Calculated properties

## SrPo (001) surface [Fm3̄m], film 10.1 angstroms in thickness
r²SCAN+SOC results
surface energy: 0.31 J/m²

## RuRb₂I₆ (111) surface [Fm3̄m], film 12.7 angstroms in thickness
DFT (r2SCAN) results
surface energy: 0.07 J/m²